First-principles data

We ran LDA on bismuth substituting for tellurium (Bi_Te) (site 5 of 5) in CuSb2GaTe5 in P3m1 (site fraction 1/20) and found that its density of states within about 0.4 eV of the Fermi level is 0.385 states/eV per atom.

We ran PBE on CaCdF4 in P4/mmm and found that its formation energy is -3.1 eV per atom.

We ran r2SCAN on the (0 1 0) ordered GeS0.5Te0.5 surface in Cm (film thickness 8.1 Å) and found that its calculated band gap is 1.1 eV.

We ran PBE0@PBE on the (11-20) rhombohedral CsGeBr3 surface in R3m (film thickness 4.0 Å) and found that its calculated band gap is 4.5 eV.

When Hf2SiGeO8 in C222 is calculated with PBE, the volume is 12 Å³ per atom.

We ran PBEsol on SrCo2As2 in I4/mmm and found that its density of states within about 0.2 eV of the Fermi level is 0.701 states/eV per atom, its spin polarisation near the Fermi level is 27.28 % and its largest spin moment on one atom is 0.445 μB.

We ran rev-vdW-DF2 on NbWS2Se2 in Pm and found that its density of states within about 0.4 eV of the Fermi level is 0.489 states/eV per atom.

When Ba2MoWO8 in I-4 is calculated with r2SCAN, the formation energy is -2.8 eV per atom.